Calculated properties

The Nb–O complex (Nb(Hf)–Oᵢ) in monoclinic hafnium(IV) oxide (P2₁/c, no. 14) (charge 0, spin 1/2, about C1 symmetry, nucleus: Hf with 8 O at 2.06 to 2.34 Å, 2.11 Å from the atom with the most spin) was studied in HSE06 (remark: this charge is never the stable one; the isotropic part lacks core polarization), where its principal component of A(¹⁷⁷Hf) with the smallest absolute value equals -26.2 MHz, its ¹⁷⁷Hf principal hyperfine coupling constant (middle by magnitude) equals -26.6 MHz and its principal component of A(¹⁷⁷Hf) with the largest absolute value equals -28.2 MHz.